First-principles data

Q: What does SevenNet-l3i5 (machine-learned potential) give for the (010) face of Cu<sub>2</sub>SiS<sub>3</sub> (Fdd2) (16.5 Å slab)?
A: The surface energy per unit area is 0.31 J m⁻².

Q: What does WC give for a neutral Ag-on-Mg antisite in KMgAgSe<sub>2</sub> (Cmme) (30 atoms per supercell)?
A: The calculated widest gap in the density of states around E<sub>F</sub> is 1.721 eV and the calculated gap between the highest occupied and lowest unoccupied levels is 0.000 eV.

Task: estimate the vdW-DF-C09 result for the (010) face of SrAgAl<sub>2</sub>Si (Imm2) (4.4 Å slab).
Answer: work function Φ 3.14 eV

Q: What does optB88-vdW give for a neutral vacancy on the Au sublattice (next to 8 Au and 4 Nb) in NbAu<sub>4</sub>Ag (P4/mmm) (24 atoms per supercell)?
A: The density of states within about 0.4 eV of the Fermi energy is 0.535 states/eV per atom.

Task: estimate the HSEsol result for the (110) face of Mg<sub>2</sub>TaN<sub>3</sub> (C2/c) (5.0 Å slab).
Answer: calculated smallest valence-to-conduction band gap at the same k-point 2.875 eV

Q: What does DFT-LDA give for the (110) face of L21 MnRh<sub>2</sub>Al (4.2 Å slab) (remark: doubtful)?
A: The spin polarisation near the Fermi level is 30.82 %.

Q: What does DFT (PBEsol) give for Co<sub>7</sub>Ge<sub>3</sub> (C2/m)?
A: The net magnetization is 0.39 μ_B/atom.

Task: estimate the HSE06 hybrid DFT result for the (11-20) surface of MgHg3Te4 (R3m) (11.5 Å film).
Answer: calculated E<sub>gap</sub> 1.36 eV

Task: estimate the PBEsol+D3(BJ) result for LaHCl<sub>2</sub> (Cmcm).
Answer: reciprocal of the direction-averaged inverse hole effective mass 3.759 m_e

Task: estimate the DFT-LDA result for a substitutional As impurity at the Co site (6-fold site) in Ti<sub>4</sub>Co<sub>7</sub>Ge<sub>6</sub> (Im-3m) (sublattice concentration 1/14).
Answer: density of states within about 0.4 eV of the Fermi energy 0.906 states/eV per atom and maximum atom-resolved spin moment 0.003 μ_B

Q: What does r2SCAN meta-GGA give for a substitutional Cl impurity at the S site (site 1 of 4) in W<sub>3</sub>SnS<sub>4</sub>Se<sub>4</sub> (Pm) (sublattice concentration 1/8)?
A: The density of states within about 0.4 eV of the Fermi energy is 0.239 states/eV per atom.

Task: estimate the BEEF-vdW result for the (010) face of Ca<sub>3</sub>Pd<sub>2</sub>Sn<sub>3</sub> (C2/m) (4.6 Å slab).
Answer: work function Φ 3.65 eV